First-principles data

Crystal	Space group	Case	expt.	Theory	Result
monoclinic Ga2Ge2O7	P21/c	-	-	r²SCAN	mass per unit volume 4.99 g/cc; energy above the lowest-energy combination of other phases 63 meV atom⁻¹; crystal binding energy relative to isolated atoms 4.87 eV atom⁻¹
orthorhombic MnTi2O4	Pnnm	-	MnTi2O4 (spinel, Fd-3m): density 4.48 g/cm³ (X-ray density)	r²SCAN	mass per unit volume 4.56 g/cc; energy above the lowest-energy combination of other phases 32 meV atom⁻¹; crystal binding energy relative to isolated atoms 6.25 eV atom⁻¹
Ta3V6C6O	P-31m	no spin	-	r²SCAN	mass per unit volume 9.17 g/cc; crystal binding energy relative to isolated atoms 7.00 eV atom⁻¹; total DOS at the Fermi energy 0.46 per eV per atom
rhombohedral ZnPdF6	R-3	-	density 4.9 g/cm³ (LiSbF6 type, X-ray)	r²SCAN+rVV10	mass per unit volume 5.08 g/cc; energy above the lowest-energy combination of other phases -80 meV atom⁻¹; crystal binding energy relative to isolated atoms 3.36 eV atom⁻¹
tetragonal Cs2CaH4	I4/mmm	-	-	r²SCAN	mass per unit volume 3.15 g/cc; energy above the lowest-energy combination of other phases -5 meV atom⁻¹; crystal binding energy relative to isolated atoms 2.28 eV atom⁻¹
orthorhombic Li2MnGeO4	Pmn21	-	-	r²SCAN+U	mass per unit volume 3.83 g/cc; energy above the lowest-energy combination of other phases -29 meV atom⁻¹
cubic Cu2ZrSn	Fm-3m	-	-	r²SCAN	mass per unit volume 8.52 g/cc; energy above the lowest-energy combination of other phases 158 meV atom⁻¹; crystal binding energy relative to isolated atoms 4.34 eV atom⁻¹; total DOS at the Fermi energy 0.38 per eV per atom
orthorhombic Ba2Y2O5	Pbam	-	-	r²SCAN	mass per unit volume 5.47 g/cc; energy above the lowest-energy combination of other phases 51 meV atom⁻¹; crystal binding energy relative to isolated atoms 6.30 eV atom⁻¹
K3Cr(O2)4	I-42m	-	density 2.89 g/cm³ (tetragonal)	r²SCAN	mass per unit volume 2.92 g/cc; energy above the lowest-energy combination of other phases 220 meV atom⁻¹; crystal binding energy relative to isolated atoms 3.67 eV atom⁻¹
orthorhombic Ni2As	Cmc21	-	-	r²SCAN	mass per unit volume 8.72 g/cc; energy above the lowest-energy combination of other phases 10 meV atom⁻¹; crystal binding energy relative to isolated atoms 4.30 eV atom⁻¹; total DOS at the Fermi energy 0.34 per eV per atom
rhombohedral YB	R-3m	-	-	r²SCAN	mass per unit volume 4.80 g/cc; energy above the lowest-energy combination of other phases 56 meV atom⁻¹; crystal binding energy relative to isolated atoms 5.57 eV atom⁻¹; total DOS at the Fermi energy 0.83 per eV per atom
tetragonal Sc2Mg2Co	I4/mmm	-	-	r²SCAN	mass per unit volume 3.25 g/cc; energy above the lowest-energy combination of other phases -10 meV atom⁻¹; crystal binding energy relative to isolated atoms 3.43 eV atom⁻¹; total DOS at the Fermi energy 0.28 per eV per atom